Simulation summary

1. Ir3Ge2 (Cmcm): DFT (r2SCAN) rigidity modulus 99 GPa, Young modulus 263 GPa
2. YPd4Al8 (I4/mmm): r2SCAN+rVV10 rigidity modulus 81 GPa, Young modulus 202 GPa
3. Co3Ga2Ge (Cmmm): DFT (r2SCAN) rigidity modulus 79 GPa, Young modulus 208 GPa
4. Ta6Nb3Te2S3 (P21/m): DFT (r2SCAN) rigidity modulus 59 GPa, Young modulus 149 GPa